- mercury(II) selenide (P4_2/mnm, tetragonal), substitutional Ga impurity at the Hg site, 1 in 16: DFT (LDA) (remark: doubtful: it includes the strain energy of another functional's geometry) substitution energy -0.24 eV
- Pd5InSe (P4/mmm), Sn substituting for In, 1 in 4: DFT-r2SCAN substitution energy 0.30 eV
- Pt3Ni5 (C2/m, monoclinic), substitutional Fe impurity at the Ni site (next to 9 Ni and 3 Pt), 1 in 15: PET-OMat-S (machine-learned potential) substitution energy -0.48 eV
- BaMnGa3 (P4/mmm), Zn substituting for Ga, 1 in 18: DFT-HSE06 (remark: doubtful: it includes the strain energy of another functional's geometry) substitution energy 0.58 eV
- Ga4Al4N7P (Pm, monoclinic), substitutional Pb impurity at the Al site (site 1 of 4), 1 in 8: DFT-r2SCAN substitution energy 5.62 eV
- enargite-type copper selenophosphate, substitutional Mn impurity at the Cu site (site 2 of 2), 1 in 12: DFT-PBEsol substitution energy 0.51 eV
- Cu2Al3 (P-3m1, trigonal), substitutional Pb impurity at the Cu site, 1 in 12: BLYP (remark: doubtful: it includes the strain energy of another functional's geometry) substitution energy 2.57 eV
- ilmenite lithium metaniobate, substitutional Bi impurity at the Nb site, 1 in 8: SevenNet-0 (machine-learned potential) substitution energy 6.67 eV
- La2Au4GaSi3 (P-4m2), Ge substituting for Si (4-fold site), 1 in 12: r²SCAN+rVV10 substitution energy -0.05 eV
- Ca2WO5 (C2), Sc substituting for Ca, 1 in 8: DFT-PBEsol substitution energy -0.10 eV
- Y2Pd9Te (P4/mmm, tetragonal), substitutional Fe impurity at the Pd site (site 2 of 4), 1 in 36: DFT-PBEsol substitution energy 1.77 eV
- ZrS2I2, substitutional Cl impurity at the I site in a sheet, 1 in 12: DFT-PBEsol substitution energy -0.80 eV
- ScAgGe (P-6m2), Al substituting for Ge, 1 in 12: DFT-PBEsol substitution energy 0.25 eV
- MoCoNi2Si5 (I-4m2, tetragonal), substitutional Ti impurity at the Mo site, 1 in 5: DFT-r2SCAN substitution energy -1.81 eV
- Ga8Te3S5 (P1), Br substituting for S (site 4 of 5), 1 in 10: PET-OMat-S+D3(BJ) (machine-learned potential) substitution energy 0.58 eV
- CaF2-type nickel disilicide, substitutional Na impurity at the Ni site, 1 in 8: DFT-PBEsol substitution energy 5.01 eV
- discandium trisulfide (Fddd, orthorhombic), substitutional Na impurity at the Sc site (site 1 of 2), 1 in 16: SevenNet-l3i5 (machine-learned potential) substitution energy 4.38 eV
- Ta3Ru (Fm-3m), Fe substituting for Ru, 1 in 8: DFT-PBEsol substitution energy 0.87 eV
- D019 WCo3, substitutional Ni impurity at the Co site, 1 in 18: PET-OMat-S (machine-learned potential) substitution energy 0.05 eV
- VZn7 (Fm-3m), Hf substituting for V, 1 in 4: DFT-HSE06 (remark: doubtful: it includes the strain energy of another functional's geometry) substitution energy -0.25 eV
- Cr4Fe5 (I4/mmm, tetragonal), substitutional vanadium impurity at the Cr site, 1 in 12: SOGGA11 (remark: doubtful: it includes the strain energy of another functional's geometry) substitution energy -0.79 eV
- V2MoB4 (Immm, orthorhombic), substitutional C impurity at the B site (9-fold site), 1 in 20: DFT (LDA) (remark: doubtful: it includes the strain energy of another functional's geometry) substitution energy 1.71 eV
- Hf4Co7Ge6 (Im-3m, cubic), substitutional Sn impurity at the Co site (6-fold site), 1 in 14: DFT-HSE06 (remark: doubtful: it includes the strain energy of another functional's geometry) substitution energy 3.94 eV
- Ag3Al5 (P4mm, tetragonal), substitutional Ge impurity at the Al site (site 5 of 5), 1 in 20: DFT-PBEsol substitution energy 0.47 eV